DFT results

With rev-vdW-DF2, we obtain for SiOH adsorbed on Si-terminated tetragonal WSi2(112) a d_min(Si_ads-Si_surf) of 2.34 Å, a shortest interfacial Si–W bond, adsorbate Si to surface W of 2.64 Å, an intra-adsorbate O–H bond length of 0.98 Å and an intra-adsorbate O–Si bond length of 1.66 Å. Calculations on SiH2OH on the Mo/Si-terminated (110) surface of tetragonal MoSi2 with rev-vdW-DF2 yield a d_min(Si_ads-Si_surf) of 2.38 Å, a shortest interfacial Si–Mo bond, adsorbate Si to surface Mo of 2.58 Å, a shortest interfacial H–Mo bond, adsorbate H to surface Mo of 1.83 Å, an intra-adsorbate O–H bond length of 0.97 Å, an intra-adsorbate O–Si bond length of 1.66 Å and a maximum Si–H bond distance in the adsorbate of 1.70 Å. With rev-vdW-DF2, we obtain for the SiH2SiH2 adsorbate on a Ni/Si-terminated NiSi(010) slab (bulk axes b < a < c) (remark: some starts fell apart, so it may be short-lived) a d_min(Si_ads-Si_surf) of 2.35 Å, a shortest interfacial Si–Ni bond, adsorbate Si to surface Ni of 2.49 Å, a shortest interfacial H–Ni bond, adsorbate H to surface Ni of 1.62 Å, a maximum Si–H bond distance in the adsorbate of 1.64 Å and a Si–Si bond length in the adsorbate of 2.36 Å. Calculations on adsorbed SiH2CH3 on the silicon-terminated (210) surface of TiSi (indexed with b < c < a) with rev-vdW-DF2 yield a d_min(Si_ads-Si_surf) of 2.34 Å, a shortest interfacial Si–Ti bond, adsorbate Si to surface Ti of 2.63 Å, a shortest interfacial H–Ti bond, adsorbate H to surface Ti of 1.93 Å, an intra-adsorbate C–H bond length of 1.10 Å, an intra-adsorbate C–Si bond length of 1.88 Å and a maximum Si–H bond distance in the adsorbate of 1.59 Å. With rev-vdW-DF2, we obtain for SiF2CH3 adsorbed on Si-terminated PtSi(011) (axes b < a < c) a d_min(Si_ads-Si_surf) of 2.35 Å, an intra-adsorbate C–H bond length of 1.10 Å, an intra-adsorbate C–Si bond length of 1.85 Å and an intra-adsorbate Si–F bond length of 1.61 Å. Calculations on SiH on the Si-terminated C49-TiSi2(021) surface (a < c < b) with rev-vdW-DF2 yield a d_min(Si_ads-Si_surf) of 2.57 Å, a shortest interfacial Si–Ti bond, adsorbate Si to surface Ti of 2.67 Å and an intra-adsorbate Si–H bond length of 1.50 Å. With rev-vdW-DF2, we obtain for cyclo-[C(CH2CH3)(SiCl2)CHCHCHCH] on Si-terminated NiSi2(111) a d_min(Si_ads-Si_surf) of 2.31 Å, a shortest interfacial C–Si bond, adsorbate C to surface Si of 2.01 Å, a max. C-C bond length (adsorbate) of 1.60 Å, an intra-adsorbate C–Si bond length of 1.91 Å and a maximum Si–Cl bond distance in the adsorbate of 2.10 Å. Calculations on SiBr on the Si-terminated (110) surface of Mo3Si with rev-vdW-DF2 yield a d_min(Si_ads-Si_surf) of 2.49 Å, a shortest interfacial Si–Mo bond, adsorbate Si to surface Mo of 2.50 Å and an intra-adsorbate Si–Br bond length of 2.24 Å.